DFT results

Task: estimate the HSE06 result for a C-on-Si antisite paired with a S-for-C substitution (C_Si–S_C) in 4H-SiC (4H polytype, charge +1, spin 1/2, on the hexagonal site of C and the quasi-cubic site of Si, about Cs symmetry, nucleus: C with 4 Si at 1.88 to 1.90 Å, 4.38 Å from the atom with the most spin).
Answer: principal ¹³C hyperfine coupling constant of smallest magnitude 15.4 MHz, A(¹³C) principal value (second largest in magnitude) 15.4 MHz, principal ¹³C hyperfine coupling constant of largest magnitude 19.9 MHz and core-polarization contribution to the ¹³C isotropic hyperfine coupling constant -1.17 MHz